Q: What does PBEsol give for MgBi2TiS6 (R3, #146) (remark: without LO-TO splitting)?
A: The ω_max(Γ) is 342 cm-1.

Task: estimate the GFN1-xTB (tight binding) result for GaAl4As4Bi (R3m, #160) (remark: without LO-TO splitting).
Answer: ω_max(Γ) 320 cm-1